Relaxed structures from a DFT study of Mg at the coincidence interface of Mo(110) with N-terminated TiN(111)

They can include metastable forms and reference structures, such as a clean host or a free molecule. Learned potentials proposed many of the starting structures, and made any amorphous part.

A periodic cell (MgMo82N52Ti39), relaxed in r2SCAN with the first 40 atoms held:
174
Lattice="7.2762 2.5725 0 -1.819 12.8626 0 -0.2757 -3.5504 21.373" pbc="T T T"
Ti 0.015 -1.74 17.378
Ti 2.944 -1.738 17.407
Ti 1.447 0.794 17.412
Ti 4.363 0.821 17.388
Ti 2.827 3.326 17.446
Ti 5.783 3.336 17.439
Ti 4.052 11.103 17.44
Ti -0.108 3.313 17.484
Ti 4.223 5.902 17.507
Ti -0.28 8.522 17.497
Ti 1.272 5.947 17.57
Ti 2.655 8.497 17.606
Ti 5.615 8.504 17.551
N -0.018 -0.075 18.58
N 2.939 -0.001 18.638
N 1.364 2.379 18.619
N 4.292 2.438 18.578
N 1.493 -2.5 18.743
N 5.896 0.07 18.739
N 2.763 4.922 18.721
N 5.657 4.893 18.734
N -0.099 4.889 18.769
N 4.308 7.502 18.804
N 2.532 10.395 18.79
N 5.403 10.395 18.83
N 1.118 7.726 18.938
Mo 1.327 3.854 20.045
Mo 0.167 -1.526 20.117
Mo 2.932 -1.48 20.129
Mo 4.039 3.883 20.07
Mo 5.771 6.43 20.092
Mo 2.882 6.502 20.074
Mo -0.609 1.146 20.228
Mo 2.06 1.147 20.243
Mo 4.737 1.131 20.185
Mo -0.511 8.806 20.2
Mo 3.935 11.397 20.162
Mo 0.17 6.25 20.304
Mo 4.79 8.903 20.287
Mo 2.164 9.014 20.381
Mo 1.466 3.443 1.006
Mo 4.179 3.446 1.037
Mo 6.903 3.443 1.048
Mo 5.998 6.038 0.967
Mo 0.531 6.06 1.005
Mo 3.252 6.057 0.966
Mo 2.369 8.622 1.02
Mo 5.079 8.64 1.013
Mo 2.339 0.891 1.079
Mo -0.377 8.593 1.099
Mo -1.289 11.188 1.117
Mo 1.446 11.168 1.128
Mo 4.177 11.164 1.112
Mo 3.265 13.774 1.145
Mo 0.504 2.183 3.274
Mo 3.228 2.18 3.293
Mo 5.971 2.181 3.308
Mo -0.365 4.752 3.251
Mo 2.352 4.754 3.256
Mo 5.06 4.756 3.264
Mo 1.47 7.316 3.279
Mo 4.192 7.321 3.258
Mo 0.532 9.883 3.324
Mo 3.273 9.88 3.304
Mo 6.007 9.882 3.295
Mo -0.398 12.462 3.312
Mo 2.335 12.463 3.323
Mo 5.071 12.453 3.328
Mo 2.329 0.881 5.507
Mo 1.436 3.471 5.485
Mo 4.158 3.467 5.49
Mo 6.874 3.468 5.49
Mo 0.537 6.036 5.497
Mo 3.267 6.034 5.503
Mo 5.994 6.036 5.494
Mo -0.38 8.595 5.52
Mo 2.356 8.599 5.511
Mo 5.088 8.601 5.499
Mo -1.306 11.17 5.528
Mo 1.43 11.154 5.513
Mo 4.159 11.167 5.522
Mo 3.234 13.737 5.515
Mo 1.355 -0.48 7.679
Mo 3.191 2.144 7.723
Mo 5.918 2.138 7.716
Mo 0.522 2.18 7.739
Mo -0.315 4.796 7.714
Mo 2.407 4.804 7.715
Mo 5.117 4.779 7.735
Mo 1.494 7.335 7.742
Mo 4.238 7.349 7.73
Mo -1.256 7.318 7.758
Mo 0.507 9.858 7.775
Mo 3.271 9.86 7.769
Mo 2.262 12.416 7.755
Mo 5.011 12.411 7.769
Mg 1.591 0.821 10.038
Mo 4.596 0.778 10.039
Mo 2.896 3.358 10.049
Mo -0.217 8.447 10.037
Mo 2.672 8.449 10.046
Mo -1.629 11.023 10.024
Mo 1.297 11.049 10.03
Mo 4.192 11.042 10.043
Mo -0.161 3.338 10.061
Mo 5.88 3.306 10.076
Mo 1.224 5.885 10.067
Mo 4.155 5.864 10.066
Mo 5.587 8.437 10.056
N 0.084 -0.063 11.312
N 3.03 -0.051 11.309
N 1.403 2.546 11.321
N 4.365 2.545 11.288
N 5.678 5.104 11.328
N -0.198 10.191 11.315
N 2.706 10.172 11.332
N 5.611 10.17 11.346
N 4.159 12.767 11.324
N -0.206 5.073 11.367
N 2.72 5.105 11.366
N 1.229 7.615 11.356
N 4.143 7.618 11.354
Ti 1.522 -0.904 12.499
Ti -0.038 1.66 12.515
Ti 2.91 1.662 12.522
Ti 5.852 1.667 12.495
Ti 2.642 11.926 12.498
Ti 1.325 4.218 12.562
Ti 4.269 4.247 12.579
Ti -0.194 6.769 12.627
Ti 2.73 6.788 12.624
Ti 5.66 6.788 12.609
Ti -1.702 9.341 12.574
Ti 1.229 9.342 12.605
Ti 4.153 9.347 12.608
N 0.064 -1.792 13.731
N 1.46 0.787 13.725
N 4.396 0.774 13.725
N 5.784 3.355 13.725
N 1.186 11.068 13.749
N -0.111 3.361 13.777
N 2.829 3.362 13.753
N 1.277 5.937 13.823
N 4.216 5.934 13.806
N -0.231 8.488 13.803
N 2.693 8.49 13.819
N 5.619 8.496 13.821
N 4.123 11.054 13.787
Ti 0.006 -0.079 14.975
Ti 2.95 -0.091 14.986
Ti 5.874 -0.091 14.994
Ti 1.386 2.483 14.983
Ti 4.337 2.493 14.98
Ti 5.716 5.048 15
Ti 2.769 5.051 15.031
Ti -0.282 10.204 15.024
Ti 2.66 10.198 15.048
Ti -0.169 5.056 15.074
Ti 1.24 7.636 15.107
Ti 4.169 7.629 15.091
Ti 5.601 10.2 15.081
N 1.483 -0.923 16.184
N 4.42 -0.924 16.215
N -0.063 1.632 16.206
N 2.882 1.639 16.18
N 5.823 1.646 16.173
N 4.271 4.203 16.237
N -1.74 9.359 16.249
N 1.321 4.204 16.282
N -0.204 6.77 16.345
N 2.724 6.772 16.343
N 5.663 6.768 16.306
N 4.127 9.343 16.338
N 1.205 9.353 16.305

A periodic cell (MgMo82N52Ti39), relaxed in r2SCAN with the first 40 atoms held:
174
Lattice="7.2762 2.5725 0 -1.819 12.8626 0 -0.2757 -3.5504 21.373" pbc="T T T"
Ti 0.015 -1.74 17.378
Ti 2.944 -1.738 17.407
Ti 1.447 0.794 17.412
Ti 4.363 0.821 17.388
Ti 2.827 3.326 17.446
Ti 5.783 3.336 17.439
Ti 4.052 11.103 17.44
Ti -0.108 3.313 17.484
Ti 4.223 5.902 17.507
Ti -0.28 8.522 17.497
Ti 1.272 5.947 17.57
Ti 2.655 8.497 17.606
Ti 5.615 8.504 17.551
N -0.018 -0.075 18.58
N 2.939 -0.001 18.638
N 1.364 2.379 18.619
N 4.292 2.438 18.578
N 1.493 -2.5 18.743
N 5.896 0.07 18.739
N 2.763 4.922 18.721
N 5.657 4.893 18.734
N -0.099 4.889 18.769
N 4.308 7.502 18.804
N 2.532 10.395 18.79
N 5.403 10.395 18.83
N 1.118 7.726 18.938
Mo 1.327 3.854 20.045
Mo 0.167 -1.526 20.117
Mo 2.932 -1.48 20.129
Mo 4.039 3.883 20.07
Mo 5.771 6.43 20.092
Mo 2.882 6.502 20.074
Mo -0.609 1.146 20.228
Mo 2.06 1.147 20.243
Mo 4.737 1.131 20.185
Mo -0.511 8.806 20.2
Mo 3.935 11.397 20.162
Mo 0.17 6.25 20.304
Mo 4.79 8.903 20.287
Mo 2.164 9.014 20.381
Mo 1.46 3.442 1.008
Mo 4.173 3.446 1.035
Mo 6.897 3.446 1.047
Mo 5.992 6.038 0.966
Mo 0.525 6.061 1.002
Mo 3.245 6.059 0.968
Mo 2.363 8.622 1.018
Mo 5.074 8.641 1.014
Mo 2.332 0.89 1.075
Mo -0.385 8.596 1.103
Mo -1.294 11.188 1.119
Mo 1.44 11.17 1.128
Mo 4.172 11.161 1.107
Mo 3.26 13.775 1.145
Mo 2.336 4.757 3.249
Mo 0.492 2.182 3.275
Mo 3.221 2.181 3.296
Mo 5.955 2.181 3.303
Mo -0.375 4.75 3.254
Mo 5.05 4.754 3.264
Mo 1.458 7.316 3.28
Mo 4.18 7.322 3.257
Mo 0.526 9.878 3.319
Mo 3.262 9.883 3.307
Mo 5.997 9.882 3.293
Mo -0.412 12.465 3.308
Mo 2.32 12.457 3.319
Mo 5.06 12.459 3.337
Mo 2.308 0.88 5.509
Mo 1.417 3.466 5.491
Mo 4.132 3.475 5.473
Mo 6.867 3.46 5.502
Mo 0.523 6.029 5.499
Mo 3.253 6.031 5.5
Mo 5.974 6.038 5.49
Mo -0.394 8.597 5.524
Mo 2.341 8.595 5.508
Mo 5.069 8.605 5.498
Mo -1.318 11.156 5.51
Mo 1.407 11.164 5.519
Mo 4.142 11.163 5.519
Mo 3.226 13.747 5.521
Mo 1.329 -0.446 7.741
Mo 3.198 2.142 7.703
Mo 5.893 2.104 7.66
Mo 0.484 2.177 7.746
Mo -0.344 4.8 7.711
Mo 2.381 4.782 7.727
Mo 5.069 4.77 7.739
Mo 1.481 7.332 7.744
Mo 4.211 7.354 7.723
Mo -1.27 7.315 7.755
Mo 0.491 9.852 7.773
Mo 3.248 9.872 7.765
Mo 2.248 12.405 7.753
Mo 5.006 12.423 7.77
Mo 4.545 0.728 10.028
Mo -0.214 8.454 10.04
Mo 4.178 11.029 10.027
Mo -1.593 11.055 10.034
Mo 1.314 11.063 10.037
Mo 1.605 0.746 10.075
Mo 2.886 3.294 10.056
Mo -0.081 3.351 10.065
Mg 5.877 3.386 10.06
Mo 1.22 5.863 10.06
Mo 4.165 5.908 10.06
Mo 2.686 8.438 10.051
Mo 5.579 8.452 10.058
N 3.046 -0.071 11.31
N 0.069 -0.044 11.317
N 1.402 2.547 11.307
N 4.387 2.518 11.313
N 2.734 5.086 11.337
N 5.718 5.11 11.344
N -0.192 10.184 11.322
N 2.711 10.174 11.335
N 5.606 10.182 11.346
N 4.167 12.778 11.298
N -0.211 5.087 11.368
N 1.234 7.605 11.351
N 4.153 7.631 11.369
Ti 1.535 -0.922 12.488
Ti -0.037 1.665 12.539
Ti 2.908 1.681 12.511
Ti 5.871 1.675 12.505
Ti 4.293 4.223 12.53
Ti 2.65 11.924 12.544
Ti 1.331 4.24 12.595
Ti -0.193 6.776 12.626
Ti 2.736 6.781 12.614
Ti 5.665 6.777 12.582
Ti -1.697 9.338 12.578
Ti 1.232 9.343 12.597
Ti 4.159 9.34 12.617
N 0.077 -1.792 13.732
N 1.459 0.775 13.728
N 4.405 0.787 13.717
N 2.839 3.358 13.749
N 5.79 3.361 13.738
N -0.112 3.364 13.777
N 1.284 5.931 13.815
N 4.222 5.931 13.795
N -0.229 8.486 13.803
N 2.696 8.486 13.818
N 5.624 8.502 13.826
N 1.198 11.058 13.766
N 4.116 11.06 13.782
Ti 0.011 -0.082 14.981
Ti 2.949 -0.087 14.978
Ti 5.88 -0.086 14.999
Ti 1.386 2.479 14.984
Ti 4.34 2.494 14.981
Ti 2.773 5.048 15.028
Ti 5.719 5.055 15.004
Ti -0.278 10.202 15.02
Ti -0.164 5.05 15.068
Ti 1.245 7.624 15.097
Ti 4.173 7.637 15.095
Ti 2.667 10.193 15.06
Ti 5.594 10.208 15.079
N 1.486 -0.924 16.185
N 4.42 -0.924 16.216
N -0.062 1.632 16.207
N 2.884 1.64 16.179
N 5.823 1.647 16.176
N 4.273 4.203 16.236
N 1.323 4.206 16.282
N -0.207 6.771 16.341
N 2.726 6.77 16.341
N 5.665 6.769 16.306
N 1.207 9.348 16.303
N 4.131 9.342 16.341
N -1.738 9.362 16.253

A periodic cell (MgMo82N52Ti39), relaxed in r2SCAN with the first 40 atoms held:
174
Lattice="7.2762 2.5725 0 -1.819 12.8626 0 -0.2757 -3.5504 21.373" pbc="T T T"
Ti 0.015 -1.74 17.378
Ti 2.944 -1.738 17.407
Ti 1.447 0.794 17.412
Ti 4.363 0.821 17.388
Ti 2.827 3.326 17.446
Ti 5.783 3.336 17.439
Ti 4.052 11.103 17.44
Ti -0.108 3.313 17.484
Ti 4.223 5.902 17.507
Ti -0.28 8.522 17.497
Ti 1.272 5.947 17.57
Ti 2.655 8.497 17.606
Ti 5.615 8.504 17.551
N -0.018 -0.075 18.58
N 2.939 -0.001 18.638
N 1.364 2.379 18.619
N 4.292 2.438 18.578
N 1.493 -2.5 18.743
N 5.896 0.07 18.739
N 2.763 4.922 18.721
N 5.657 4.893 18.734
N -0.099 4.889 18.769
N 4.308 7.502 18.804
N 2.532 10.395 18.79
N 5.403 10.395 18.83
N 1.118 7.726 18.938
Mo 1.327 3.854 20.045
Mo 0.167 -1.526 20.117
Mo 2.932 -1.48 20.129
Mo 4.039 3.883 20.07
Mo 5.771 6.43 20.092
Mo 2.882 6.502 20.074
Mo -0.609 1.146 20.228
Mo 2.06 1.147 20.243
Mo 4.737 1.131 20.185
Mo -0.511 8.806 20.2
Mo 3.935 11.397 20.162
Mo 0.17 6.25 20.304
Mo 4.79 8.903 20.287
Mo 2.164 9.014 20.381
Mo 1.474 3.443 1.007
Mo 4.187 3.447 1.034
Mo 6.911 3.442 1.05
Mo 6.005 6.037 0.966
Mo 0.538 6.059 1.003
Mo 3.26 6.058 0.97
Mo 2.379 8.619 1.016
Mo 5.087 8.642 1.016
Mo 2.348 0.888 1.08
Mo -0.37 8.597 1.103
Mo -1.281 11.187 1.115
Mo 1.453 11.168 1.126
Mo 4.185 11.162 1.109
Mo 3.275 13.776 1.148
Mo 0.521 2.188 3.273
Mo 3.245 2.183 3.293
Mo 5.982 2.181 3.303
Mo -0.349 4.753 3.253
Mo 2.367 4.757 3.252
Mo 5.08 4.754 3.27
Mo 1.483 7.317 3.28
Mo 4.207 7.322 3.258
Mo 0.549 9.878 3.313
Mo 3.285 9.886 3.311
Mo 6.022 9.88 3.291
Mo -0.378 12.464 3.314
Mo 2.353 12.463 3.326
Mo 5.089 12.46 3.332
Mo 2.346 0.892 5.502
Mo 1.463 3.47 5.487
Mo 4.183 3.476 5.484
Mo 6.908 3.462 5.506
Mo 0.562 6.035 5.496
Mo 3.287 6.041 5.502
Mo 6.013 6.04 5.498
Mo -0.358 8.601 5.521
Mo 2.376 8.598 5.508
Mo 5.108 8.606 5.503
Mo -1.286 11.163 5.515
Mo 1.448 11.171 5.535
Mo 4.187 11.157 5.513
Mo 3.261 13.738 5.511
Mo 1.384 -0.44 7.737
Mo 5.933 2.136 7.719
Mo 0.58 2.201 7.731
Mo 3.259 2.156 7.724
Mo -0.28 4.794 7.716
Mo 2.44 4.801 7.721
Mo 5.154 4.805 7.728
Mo 1.514 7.34 7.743
Mo 4.256 7.353 7.729
Mo 2.296 12.385 7.702
Mo -1.227 7.304 7.761
Mo 0.52 9.847 7.772
Mo 3.291 9.87 7.772
Mo 5.038 12.422 7.76
Mg 4.535 0.825 10.028
Mo 5.882 3.365 10.047
Mo 2.665 8.441 10.04
Mo 5.567 8.447 10.049
Mo -0.207 8.461 10.046
Mo 1.266 11.024 10.029
Mo 4.179 11.039 10.035
Mo -1.571 11.068 10.015
Mo 1.567 0.755 10.078
Mo -0.18 3.294 10.065
Mo 2.803 3.333 10.063
Mo 1.23 5.872 10.062
Mo 4.158 5.891 10.073
N 3.023 -0.074 11.317
N 0.049 -0.044 11.284
N 1.348 2.546 11.318
N 4.365 2.549 11.308
N -0.207 10.181 11.338
N 2.699 10.177 11.325
N 5.606 10.168 11.341
N 4.138 12.802 11.314
N -0.217 5.061 11.351
N 2.724 5.086 11.36
N 5.656 5.12 11.357
N 1.231 7.604 11.354
N 4.134 7.627 11.358
Ti 1.509 -0.914 12.496
Ti 2.897 1.663 12.503
Ti 5.845 1.65 12.516
Ti 4.259 4.226 12.547
Ti -1.721 9.349 12.52
Ti 2.624 11.945 12.503
Ti -0.07 1.682 12.559
Ti 1.31 4.234 12.595
Ti -0.204 6.779 12.62
Ti 2.726 6.781 12.624
Ti 5.65 6.795 12.618
Ti 1.22 9.343 12.601
Ti 4.147 9.344 12.614
N 0.053 -1.806 13.737
N 1.448 0.781 13.714
N 4.392 0.786 13.724
N 5.771 3.361 13.733
N -0.124 3.364 13.788
N 2.826 3.361 13.754
N 1.269 5.932 13.817
N 4.206 5.941 13.815
N -0.231 8.484 13.805
N 2.687 8.491 13.818
N 5.613 8.501 13.821
N 1.17 11.066 13.75
N 4.108 11.065 13.767
Ti -0.001 -0.08 14.974
Ti 2.944 -0.089 14.98
Ti 5.873 -0.095 15.001
Ti 1.378 2.477 14.98
Ti 4.333 2.498 14.982
Ti 2.761 5.057 15.038
Ti 5.707 5.051 15.003
Ti -0.294 10.198 15.018
Ti -0.176 5.052 15.069
Ti 1.246 7.625 15.108
Ti 4.162 7.644 15.101
Ti 2.652 10.201 15.051
Ti 5.594 10.203 15.071
N 1.481 -0.925 16.181
N 4.414 -0.924 16.215
N -0.067 1.633 16.208
N 2.878 1.639 16.18
N 5.819 1.645 16.174
N 4.267 4.202 16.238
N -1.744 9.358 16.249
N 1.318 4.204 16.283
N -0.208 6.771 16.341
N 2.725 6.772 16.347
N 5.659 6.771 16.308
N 4.123 9.348 16.341
N 1.201 9.35 16.3

A periodic cell (MgMo82N52Ti39), relaxed in r2SCAN with the first 40 atoms held:
174
Lattice="7.2762 2.5725 0 -1.819 12.8626 0 -0.2757 -3.5504 21.373" pbc="T T T"
Ti 0.015 -1.74 17.378
Ti 2.944 -1.738 17.407
Ti 1.447 0.794 17.412
Ti 4.363 0.821 17.388
Ti 2.827 3.326 17.446
Ti 5.783 3.336 17.439
Ti 4.052 11.103 17.44
Ti -0.108 3.313 17.484
Ti 4.223 5.902 17.507
Ti -0.28 8.522 17.497
Ti 1.272 5.947 17.57
Ti 2.655 8.497 17.606
Ti 5.615 8.504 17.551
N -0.018 -0.075 18.58
N 2.939 -0.001 18.638
N 1.364 2.379 18.619
N 4.292 2.438 18.578
N 1.493 -2.5 18.743
N 5.896 0.07 18.739
N 2.763 4.922 18.721
N 5.657 4.893 18.734
N -0.099 4.889 18.769
N 4.308 7.502 18.804
N 2.532 10.395 18.79
N 5.403 10.395 18.83
N 1.118 7.726 18.938
Mo 1.327 3.854 20.045
Mo 0.167 -1.526 20.117
Mo 2.932 -1.48 20.129
Mo 4.039 3.883 20.07
Mo 5.771 6.43 20.092
Mo 2.882 6.502 20.074
Mo -0.609 1.146 20.228
Mo 2.06 1.147 20.243
Mo 4.737 1.131 20.185
Mo -0.511 8.806 20.2
Mo 3.935 11.397 20.162
Mo 0.17 6.25 20.304
Mo 4.79 8.903 20.287
Mo 2.164 9.014 20.381
Mo 1.458 3.441 1.006
Mo 4.173 3.447 1.033
Mo 6.894 3.444 1.044
Mo 5.991 6.037 0.968
Mo 0.523 6.059 1.004
Mo 3.243 6.057 0.968
Mo 2.362 8.62 1.019
Mo 5.072 8.64 1.013
Mo 2.333 0.89 1.077
Mo -0.387 8.595 1.101
Mo -1.295 11.188 1.118
Mo 1.439 11.166 1.125
Mo 4.17 11.161 1.109
Mo 3.26 13.774 1.147
Mo -0.381 4.751 3.248
Mo 0.494 2.181 3.276
Mo 3.215 2.18 3.291
Mo 5.951 2.181 3.3
Mo 2.337 4.753 3.251
Mo 5.047 4.752 3.266
Mo 1.455 7.314 3.279
Mo 4.179 7.318 3.259
Mo 0.524 9.878 3.319
Mo 3.262 9.881 3.306
Mo 5.995 9.88 3.294
Mo -0.415 12.458 3.304
Mo 2.322 12.46 3.325
Mo 5.063 12.453 3.333
Mo 2.318 0.891 5.508
Mo 1.405 3.471 5.477
Mo 4.142 3.465 5.489
Mo 6.863 3.459 5.498
Mo 0.522 6.025 5.498
Mo 3.246 6.028 5.5
Mo 5.969 6.034 5.497
Mo -0.397 8.591 5.522
Mo 2.337 8.597 5.506
Mo 5.066 8.596 5.5
Mo -1.326 11.159 5.51
Mo 1.405 11.159 5.514
Mo 4.143 11.163 5.524
Mo 3.226 13.732 5.509
Mo 1.337 -0.455 7.728
Mo 3.195 2.12 7.663
Mo 5.894 2.133 7.715
Mo 0.502 2.16 7.709
Mo -0.344 4.78 7.719
Mo 2.365 4.779 7.725
Mo 1.473 7.333 7.738
Mo 4.2 7.357 7.724
Mo 5.076 4.775 7.751
Mo -1.269 7.309 7.758
Mo 0.484 9.855 7.768
Mo 3.249 9.868 7.761
Mo 2.257 12.415 7.752
Mo 5.003 12.42 7.772
Mo 1.578 0.709 10.042
Mo -0.202 8.447 10.045
Mo 5.567 8.43 10.047
Mo 1.301 11.046 10.012
Mo 4.183 11.029 10.027
Mo -1.57 11.089 10.034
Mo 4.588 0.771 10.05
Mo -0.108 3.303 10.05
Mo 5.855 3.288 10.086
Mg 2.86 3.371 10.082
Mo 1.216 5.908 10.055
Mo 4.232 5.912 10.083
Mo 2.678 8.458 10.053
N 3.051 -0.065 11.285
N 0.07 -0.044 11.304
N 1.401 2.521 11.328
N 4.362 2.531 11.341
N -0.208 5.068 11.343
N 5.716 5.102 11.326
N -0.188 10.19 11.319
N 2.707 10.189 11.334
N 5.609 10.171 11.341
N 4.175 12.77 11.302
N 2.757 5.101 11.368
N 1.242 7.622 11.365
N 4.146 7.64 11.366
Ti 1.53 -0.922 12.526
Ti -0.047 1.683 12.531
Ti 2.919 1.689 12.526
Ti 5.86 1.657 12.492
Ti 2.647 11.922 12.544
Ti 1.346 4.218 12.551
Ti 4.281 4.231 12.559
Ti -0.191 6.769 12.616
Ti 2.733 6.773 12.592
Ti 5.669 6.796 12.614
Ti -1.698 9.342 12.565
Ti 1.235 9.342 12.603
Ti 4.158 9.344 12.616
N 0.084 -1.799 13.743
N 1.461 0.787 13.718
N 4.413 0.784 13.723
N 5.783 3.351 13.742
N -0.107 3.359 13.777
N 2.838 3.363 13.763
N 1.284 5.929 13.807
N 4.218 5.934 13.797
N -0.228 8.484 13.8
N 2.697 8.494 13.823
N 5.627 8.496 13.819
N 1.185 11.066 13.759
N 4.117 11.058 13.78
Ti 0.009 -0.078 14.973
Ti 2.952 -0.082 14.981
Ti 5.886 -0.088 14.995
Ti 1.384 2.479 14.986
Ti 4.342 2.491 14.987
Ti 2.772 5.054 15.031
Ti 5.715 5.052 15.008
Ti -0.272 10.197 15.031
Ti -0.164 5.049 15.066
Ti 1.246 7.632 15.1
Ti 4.175 7.632 15.092
Ti 2.658 10.201 15.057
Ti 5.596 10.2 15.071
N 1.486 -0.924 16.184
N 4.423 -0.92 16.217
N -0.062 1.631 16.206
N 2.881 1.641 16.182
N 5.825 1.646 16.176
N 4.272 4.203 16.238
N 1.322 4.205 16.282
N -0.205 6.769 16.339
N 2.726 6.771 16.341
N 5.665 6.77 16.307
N 1.21 9.348 16.306
N 4.127 9.344 16.339
N -1.736 9.358 16.25

A periodic cell (MgMo82N52Ti39), relaxed in r2SCAN with the first 40 atoms held:
174
Lattice="7.2762 2.5725 0 -1.819 12.8626 0 -0.2757 -3.5504 21.373" pbc="T T T"
Ti 0.015 -1.74 17.378
Ti 2.944 -1.738 17.407
Ti 1.447 0.794 17.412
Ti 4.363 0.821 17.388
Ti 2.827 3.326 17.446
Ti 5.783 3.336 17.439
Ti 4.052 11.103 17.44
Ti -0.108 3.313 17.484
Ti 4.223 5.902 17.507
Ti -0.28 8.522 17.497
Ti 1.272 5.947 17.57
Ti 2.655 8.497 17.606
Ti 5.615 8.504 17.551
N -0.018 -0.075 18.58
N 2.939 -0.001 18.638
N 1.364 2.379 18.619
N 4.292 2.438 18.578
N 1.493 -2.5 18.743
N 5.896 0.07 18.739
N 2.763 4.922 18.721
N 5.657 4.893 18.734
N -0.099 4.889 18.769
N 4.308 7.502 18.804
N 2.532 10.395 18.79
N 5.403 10.395 18.83
N 1.118 7.726 18.938
Mo 1.327 3.854 20.045
Mo 0.167 -1.526 20.117
Mo 2.932 -1.48 20.129
Mo 4.039 3.883 20.07
Mo 5.771 6.43 20.092
Mo 2.882 6.502 20.074
Mo -0.609 1.146 20.228
Mo 2.06 1.147 20.243
Mo 4.737 1.131 20.185
Mo -0.511 8.806 20.2
Mo 3.935 11.397 20.162
Mo 0.17 6.25 20.304
Mo 4.79 8.903 20.287
Mo 2.164 9.014 20.381
Mo 1.476 3.441 1.006
Mo 4.191 3.445 1.036
Mo 6.915 3.443 1.047
Mo 6.01 6.036 0.97
Mo 0.542 6.06 1.005
Mo 3.263 6.056 0.966
Mo 2.381 8.623 1.019
Mo 5.092 8.638 1.012
Mo 2.352 0.888 1.081
Mo -0.367 8.594 1.101
Mo -1.276 11.188 1.12
Mo 1.457 11.166 1.124
Mo 4.189 11.161 1.107
Mo 3.279 13.771 1.147
Mo 0.532 2.182 3.281
Mo 3.253 2.186 3.29
Mo 5.991 2.182 3.302
Mo -0.342 4.751 3.251
Mo 2.373 4.756 3.252
Mo 5.086 4.754 3.265
Mo 1.49 7.314 3.276
Mo 4.214 7.321 3.258
Mo 0.558 9.882 3.317
Mo 3.293 9.88 3.299
Mo 6.026 9.884 3.298
Mo -0.376 12.462 3.311
Mo 2.362 12.462 3.329
Mo 5.099 12.458 3.337
Mo 2.365 0.881 5.52
Mo 1.469 3.471 5.487
Mo 4.197 3.47 5.481
Mo 6.916 3.468 5.5
Mo 0.57 6.035 5.498
Mo 3.3 6.037 5.5
Mo 6.022 6.04 5.499
Mo -0.341 8.588 5.513
Mo 2.387 8.602 5.507
Mo 5.118 8.603 5.499
Mo -1.276 11.161 5.51
Mo 1.457 11.159 5.519
Mo 4.194 11.171 5.537
Mo 3.267 13.746 5.51
Mo 1.395 -0.443 7.731
Mo 5.973 2.135 7.719
Mo 0.586 2.216 7.732
Mo 3.284 2.172 7.704
Mo -0.276 4.794 7.714
Mo 2.458 4.798 7.714
Mo 5.167 4.79 7.74
Mo 1.532 7.323 7.745
Mo 4.265 7.354 7.727
Mo 5.053 12.39 7.723
Mo -1.215 7.311 7.765
Mo 0.533 9.857 7.762
Mo 3.294 9.855 7.767
Mo 2.305 12.416 7.76
Mo 1.613 0.8 10.04
Mo 5.557 8.434 10.043
Mo -0.216 8.451 10.039
Mo 2.675 8.45 10.047
Mo 4.151 11.015 10.034
Mg -1.634 11.103 10.028
Mo 1.324 11.053 10.016
Mo 4.517 0.774 10.063
Mo -0.168 3.321 10.07
Mo 2.797 3.285 10.061
Mo 5.821 3.33 10.084
Mo 1.21 5.878 10.055
Mo 4.167 5.881 10.065
N 3.01 -0.068 11.293
N 0.067 -0.034 11.308
N 1.337 2.558 11.339
N 4.326 2.552 11.302
N 2.719 5.077 11.344
N 5.664 5.103 11.344
N 1.231 7.597 11.35
N -0.223 10.213 11.329
N 2.699 10.166 11.347
N 5.597 10.167 11.334
N 4.129 12.773 11.328
N -0.227 5.069 11.355
N 4.135 7.616 11.357
Ti 1.497 -0.921 12.516
Ti 5.835 1.649 12.5
Ti -0.072 1.662 12.528
Ti 2.877 1.682 12.535
Ti -1.724 9.365 12.521
Ti 1.201 9.351 12.543
Ti 2.623 11.931 12.511
Ti 1.306 4.239 12.599
Ti 4.248 4.247 12.583
Ti -0.207 6.773 12.624
Ti 2.718 6.788 12.62
Ti 5.648 6.786 12.615
Ti 4.142 9.345 12.615
N 0.053 -1.794 13.736
N 1.443 0.788 13.724
N 4.385 0.781 13.715
N 5.773 3.358 13.731
N -0.128 3.372 13.795
N 2.817 3.361 13.763
N 1.266 5.936 13.817
N 4.202 5.935 13.809
N -0.243 8.492 13.786
N 2.689 8.487 13.82
N 5.611 8.5 13.82
N 1.165 11.05 13.757
N 4.097 11.061 13.771
Ti -0.001 -0.074 14.979
Ti 2.941 -0.091 14.979
Ti 5.87 -0.094 14.996
Ti 1.373 2.478 14.982
Ti 4.33 2.492 14.98
Ti 2.756 5.054 15.033
Ti 5.704 5.057 15.009
Ti -0.29 10.194 15.026
Ti -0.18 5.066 15.078
Ti 1.24 7.627 15.097
Ti 4.17 7.627 15.099
Ti 2.644 10.191 15.05
Ti 5.586 10.206 15.073
N 1.479 -0.926 16.183
N 4.415 -0.927 16.212
N -0.07 1.632 16.209
N 2.876 1.64 16.181
N 5.817 1.645 16.174
N 4.265 4.202 16.239
N -1.746 9.358 16.25
N 1.315 4.206 16.284
N -0.211 6.776 16.343
N 2.722 6.773 16.344
N 5.663 6.77 16.312
N 1.198 9.348 16.301
N 4.121 9.344 16.336
